Calculated properties

[r2SCAN+rVV10] Ba3SnP3(010) surface (space group P21/c), top layer Sn, then P: mean tensile surface stress (τ11 + τ22)/2 = 0.8 N/m
[r2SCAN] Sr2MgReO6(101) surface (space group I4/m), top layer a half layer of Mg, then O: mean tensile surface stress (τ11 + τ22)/2 = -1.4 N/m
[r2SCAN] IrSb2(100) surface (space group P21/c), top layer Sb, then Ir: mean tensile surface stress (τ11 + τ22)/2 = 0.5 N/m
[r2SCAN] Ag3SeF2 (space group Immm), (011) surface, ending in half a plane of Ag over F: mean tensile surface stress (τ11 + τ22)/2 = 0.0 N/m
[r2SCAN] Zn3BeSe4(102) surface (space group I-42m), top layer Se, then Zn3BeSe2: mean tensile surface stress (τ11 + τ22)/2 = 0.4 N/m
[r2SCAN] Ca2Pd2Al(110) surface (space group C2/c), top layer Ca, then Pd: mean tensile surface stress (τ11 + τ22)/2 = 1.0 N/m
[r2SCAN+U] Cs2K4Fe2O5(11-1) surface (space group C2/m), top layer Cs, then K: mean tensile surface stress (τ11 + τ22)/2 = 0.5 N/m
[r2SCAN] La5Si4(100) surface (space group P41212), top layer Si, then La, La and 2 La: mean tensile surface stress (τ11 + τ22)/2 = 0.7 N/m
[r2SCAN] Ba4PtTi2O10(010) surface (space group Cmce), top layer BaO, then Ti: mean tensile surface stress (τ11 + τ22)/2 = 1.1 N/m
[r2SCAN] Ni3(O2)4 (space group R-3), (01-12) surface, ending in half a plane of NiO2 over O: mean tensile surface stress (τ11 + τ22)/2 = 0.4 N/m
[r2SCAN] Sc6VO12(21-34) surface (space group R-3), top layer ScO3, then Sc4VO6: mean tensile surface stress (τ11 + τ22)/2 = 1.2 N/m
[r2SCAN] β-Au2Al(100) surface, top layer 2 Au, then Au, 2 Au and 2 Al: mean tensile surface stress (τ11 + τ22)/2 = 2.7 N/m